amorphous InGaZnO4 (cooled at 270 K/ps), O atom (bonded to 2 In and 2 Zn at 1.93 to 2.13 Å), defect-free, quenched sample 7
functional: r2SCAN with semicore states
remark: such values missed their lab check; a learned potential made the glass
¹⁷O quadrupole coupling C_Q (eQV_zz/h): 3.21 MHz